Simulation summary

Within LAK on r²SCAN geometries, a Zn atom (bonded to 4 O; 2.43 Å from the defect) at interstitial H (charge -1; as a hydroxyl; nearest metals Zn at 2.4 Å, Ga at 2.5 Å, In at 2.6 Å, In at 2.7 Å and Zn at 3.0 Å) in amorphous InGaZnO₄ quenched at 3 K/ps (remark: such values missed their lab check; a learned potential made the glass; it may ionize in a larger cell; metals trap two of the electrons, and in HSE06 such forms are almost never as stable as charge +1; includes a lasting rearrangement of the glass) is found to have a ⁶⁷Zn quadrupole coupling constant (C_Q) of 34.2 MHz.